{"compound": "Se in 4 µm thick Si doped to 1 × 10¹⁵ cm⁻³", "method": "VASP (PBE, one k-point)", "first level above the VBM [eV]": 0.368, "depth of the last defect level below the CBM [eV]": 0.452, "log₁₀ J_d [A/cm²]": -16.7}